DFT results

Within PBEsol on rescaled r²SCAN geometries, cleavage through a sheet of In on Cu sites in the (111) plane of Cu (Fm-3m) (4.52 In per nm² or 1 per 4 primitive cells of the plane, neutral cell, cut between atomic planes 2.06 Å apart) (remark: the same calculation in r2SCAN missed its lab check) is found to have a change in the relaxed work of separation per In atom (its segregation energy from the crystal to the new surface, negative if it embrittles) of -1.28 eV and a relative change in the relaxed work of separation (from the pure crystal's) of -28.3 %.
An O atom (bonded to 4 In; 3.98 Å from the defect) at interstitial H (charge +1; as a hydroxyl; nearest metals In at 2.7 Å, In at 2.8 Å, In at 3.1 Å, In at 3.2 Å and In at 3.2 Å) in amorphous In2O3 was studied in r²SCAN (remark: not checked against measurements; a learned potential made the glass; includes a lasting rearrangement of the glass; without the cell's charged background, about 0.2 eV higher per unit of positive charge; with the core hole its sign may differ), where its initial-state O 1s binding-energy shift (relative to its element's mean in the defect-free film) equals 0.63 eV and its initial-state O 1s binding-energy shift (relative to the same atom without the defect) equals -0.08 eV.
The etch step O2(g) → O (on 1 Ir) + O (on 3 Ir) (O2 breaking its O-O bond) on clean Ir(111) surface (1.02 nm² cell) was studied in r²SCAN+rVV10, where its Bader charge of the reacting Ir atom at the transition state equals 0.34 e.
Tetrakis(tert-butoxo)hafnium adsorbed on a-Si3N4 with an areal density of 4.3 per nm² for NH2 and 4.3 per nm² for NH (2.33 nm² cell) was studied in transition-state theory on optB88-vdW//r²SCAN+rVV10 (remark: not checked against measurements; one patch of a glass that a learned potential made; the slab has a lower form), where its Arrhenius activation energy of molecular desorption (250 °C) equals 1.54 eV, its log10 of the rate constant of molecular desorption in s⁻¹ (150 °C) equals 5.6, its log10 of the rate constant of molecular desorption in s⁻¹ (250 °C) equals 9.2 and its log10 of the rate constant of molecular desorption in s⁻¹ (350 °C) equals 11.6.